DFT results

| formula | method | remark | result |
|---|---|---|---|
| P63/mmc Ti(10-10) on I4/mmm Ca4Bi2O(001) | r2SCAN+rVV10 | this method failed a lab check: work of separation | W_sep 1.78 J/m^2 |
| molybdenum(110)/yttrium tantalate (010) interface | r2SCAN+rVV10 | this method failed a lab check: a work of adhesion's change between two substrates | W_sep 1.37 J/m^2; effective work of adhesion min(W_sep, 2γ_metal) 1.37 J/m^2; Young's contact angle 126 ° |
| tetragonal barium peroxide (110)/orthorhombic calcium chloride (100) junction | r2SCAN+rVV10 | - | W_sep 0.350 J/m^2; shortest distance across the interface 2.15 Å; interface dipole -2.17 eV |
| rutile-type iridium oxide (110)/orthorhombic perovskite barium titanate (100) junction | r2SCAN+rVV10 | this method failed a lab check: work of separation | W_sep 2.17 J/m^2 |
| orthorhombic yttrium orthoaluminate (001)/monoclinic yttrium tantalate (001) junction | r2SCAN+rVV10 | - | W_sep 2.22 J/m^2; shortest distance across the interface 1.84 Å; interface dipole -1.08 eV |
| hexagonal PtSn(10-10)/cubic barium zirconate (100) junction | r2SCAN+rVV10 | this method failed a lab check: work of separation | W_sep 1.03 J/m^2 |
| Im-3m Mo(100) on P-6m2 WC(10-10) | r2SCAN+rVV10 | - | W_sep 5.35 J/m^2; shortest distance across the interface 2.03 Å; contact potential difference Φ(Mo) − Φ(WC) -1.61 eV |
| α-CaF2(111)/gallium selenide (0001) [P6_3/mmc] junction | r2SCAN+rVV10 | - | W_sep 0.311 J/m^2; shortest distance across the interface 3.36 Å; interface dipole 0.361 eV |
| titanium disilicide (001) [Fddd]/tetragonal tin(IV) fluoride (001) junction | r2SCAN+rVV10 | this method failed a lab check: work of separation | W_sep 1.56 J/m^2 |
| P3121 BeF2(10-10) on F-43m BeSe(110) | r2SCAN+rVV10 | - | W_sep 1.13 J/m^2; shortest distance across the interface 1.54 Å; interface dipole 0.241 eV |
| tetragonal titanium diantimonide (110)/hexagonal aluminum nitride (10-10) junction, lattice match 2 | r2SCAN+rVV10 | this method failed a lab check: work of separation | W_sep 1.55 J/m^2 |
| Fm-3m LuS(100) on Fm-3m MgS(100), fit 2 | r2SCAN+rVV10 | this method failed a lab check: work of separation | W_sep 0.439 J/m^2 |
| F-43m InAs(110) on I4/mmm Bi2O2Te(103) | r2SCAN+rVV10 | - | W_sep 0.763 J/m^2; shortest distance across the interface 2.17 Å; interface dipole 0.215 eV |
| face-centered cubic gold(100)/tetragonal lanthanum oxychloride (001) junction | r2SCAN+rVV10 | this method failed a lab check: work of separation | W_sep 0.445 J/m^2 |
| P-6m2 LiPd(10-10) on R3m InSe(0001) | r2SCAN+rVV10 | this method failed a lab check: work of separation | W_sep 1.11 J/m^2 |
| cubic barium fluoride (111)/monoclinic yttrium tantalate (010) junction | r2SCAN+rVV10 | - | W_sep 0.811 J/m^2; shortest distance across the interface 2.18 Å; interface dipole -1.18 eV |